First-principles data

With DFT-PBEsol, we obtain for BaMgAu₂V₂O₈ [#147] an average volume per atom of 13.5 Å^3/atom.